Simulation summary

Formula & Space group & Case & Functional & Volume [Å³/atom] \\
\hline
YLaLi2S4 & I-4m2, #119 & - & r2SCAN meta-GGA & 22.3 \\
MgHfCo2 & Fm-3m & - & r2SCAN meta-GGA & 14.0 \\
RuAl2 & Fddd & +3.6% uniaxial strain along [010] & r2SCAN meta-GGA & 14.1 \\
Al3Lu9SO2 & P-3m1, #164 & - & HSE06 hybrid DFT & 21.2 \\
In3Ga3NP4As & P1 & +0.75% biaxial strain in the (010) plane & DFT (PBEsol) & 21.4 \\
SnLaSbO6 & P312, #149 & - & MACE-MPA-0 (machine-learned potential) & 14.6 \\
Ru3Cr & Imm2, #44 & - & PET-OMat-S (machine-learned potential) & 13.3 \\
Zn7Ir & Fm-3m, #225 & - & DFT (PBEsol) & 13.6 \\